Simulation summary

Formula & Space group & System & Functional & Volume [Å³ per atom] \\
\hline
ordered SnSi1.5Ge0.5C2 & R3m & +1% biaxial strain in the (0001) plane & DFT-LDA & 14.1 \\
ordered NiGe0.5Si0.5 & P21/m & -2% biaxial strain in the (001) plane & SevenNet-0 (machine-learned potential) & 12.8 \\
ordered LaSe0.75S0.25 & Pm-3m & - & DFT (PBE) & 27.7 \\
Sn3N4 & P31c & +1.2% uniaxial strain along [1-100] & DFT (PBEsol) & 17.0 \\